First-principles data

[DFT (r2SCAN)] Hf6BiN2 [P-31m]: crystallographic density Dx = 12.61 g/cm³, energy above the convex hull of competing phases = 208 meV atom⁻¹, cohesive energy = 6.33 eV atom⁻¹, density of states at the Fermi energy = 0.72 per eV per atom